crystal & symmetry & system & functional & remark & electron work function [eV] \\
\hline
CaMgAgGa & F-43m & (110) surface, 9.8 Å film & HSE06 & - & 3.2 \\
Ag2 W5 & C2/m & (110)-oriented surface, 8.7 Å film & HSE06 & - & 4.6 \\
YNi2Cu4 & I4/mmm & (101) surface, 7.6 Å film & mBEEF & - & 4.6 \\
Ti2RhN & R-3m & (11-20) surface, 5.8 Å film & HISS & - & 3.5 \\
Al1 In4 Mg5 & P4/mmm & (110)-oriented surface, 6.8 Å film & LDA & - & 4.1 \\
Nb1 Se1 Te1 & R3m & 2D form, 2 layers & r²SCAN+D3(BJ) & doubtful & 5.4 \\
Rh1 Ti2 & I4/mmm & (001)-oriented surface, 9.7 Å film & vdW-DF-C09 & - & 3.4 \\
Al1 N2 Ti1 & R$\bar{3}$m & (11$\bar{2}$0)-oriented surface, 5.8 Å film & r2SCAN & - & 4.1 \\
Sr2MgZnBi4 & I-4m2 & (100) surface, 11.4 Å film & HSE06 & - & 3.9 \\
Ga4 La1 Ni1 Rh2 & R$\bar{3}$m & (10$\bar{1}$0)-oriented surface, 3.6 Å film & BEEF-vdW & - & 4.0 \\
La1 Si1 Zn1 & P6$_3$/mmc & (11$\bar{2}$0)-oriented surface, 6.3 Å film & BLYP & - & 2.9 \\
Sc2 Se1 Si1 & Cmcm & (001)-oriented surface, 3.7 Å film & PBEsol & - & 3.4 \\